First-principles data

formula & symmetry & functional & remark & result \\
\hline
Ba2Mg6Au3 & P-62m & DFT (r2SCAN) & - & second-order elastic constant C$_{11}$ 57.9 GPa; second-order elastic constant C$_{12}$ 30.3 GPa; second-order elastic constant C$_{13}$ 32.8 GPa; second-order elastic constant C$_{33}$ 51.0 GPa; second-order elastic constant C$_{44}$ 13.6 GPa \\
monoclinic C$_6$H$_{12}$N$_2$O$_6$P$_2$Zn$_2$ & P2$_1$/c, #14 & r²SCAN+rVV10 & elastically unstable & second-order elastic constant C$_{11}$ 24.5 GPa; second-order elastic constant C$_{12}$ 14.9 GPa; second-order elastic constant C$_{13}$ 21.3 GPa; second-order elastic constant C$_{22}$ 57.6 GPa; second-order elastic constant C$_{23}$ 19.4 GPa; second-order elastic constant C$_{33}$ 62.0 GPa \\
Ag4Au5 & I4/mmm & DFT (r2SCAN) & - & second-order elastic constant C$_{11}$ 173 GPa; second-order elastic constant C$_{12}$ 97.8 GPa; second-order elastic constant C$_{13}$ 121 GPa; second-order elastic constant C$_{33}$ 150 GPa; second-order elastic constant C$_{44}$ 36.5 GPa; second-order elastic constant C$_{66}$ 15.3 GPa \\
Y4MgS7 & Cm & DFT (r2SCAN) & - & second-order elastic constant C$_{44}$ 28.7 GPa; second-order elastic constant C$_{55}$ 32.7 GPa; second-order elastic constant C$_{66}$ 49.0 GPa; second-order elastic constant C$_{15}$ -5.1 GPa; second-order elastic constant C$_{25}$ 1.7 GPa; second-order elastic constant C$_{35}$ -2.2 GPa \\